Calculated properties

crystal	system	method	remark	ε(+1/0) − E<sub>VBM</sub>, a-HfO<sub>2</sub> [eV]
oxygen vacancy with incorporated hydrogen near the interface of amorphous HfO<sub>2</sub> on amorphous SiO<sub>2</sub>, model 2	within non-crystalline HfO<sub>2</sub>, 0.3 Å from interface no. 1	hybrid DFT (HSE06)	one site in one model; a metastable level; the glass itself may hold the carrier; this method missed its lab check	4.90